Computed values

Compound  System  Functional  Remark  Quadrupole coupling C_Q of ⁶⁷Zn [MHz]
InGaZnO4 in a low-density amorphous state at 5.24 g/cm³  Zn atom (bonded to 4 O; 3.07 Å from the defect) at an O vacancy (charge +2; the missing O was bonded to 1 In, 1 Ga and 1 Zn; nearest metals In at 1.8 Å, Zn at 2.1 Å, Ga at 2.5 Å, Zn at 2.8 Å and Zn at 3.1 Å)  LAK on r2SCAN geometries  such values missed their lab check; a learned potential made the glass; includes a lasting rearrangement of the glass; the sign means little, as η is near 1  25.9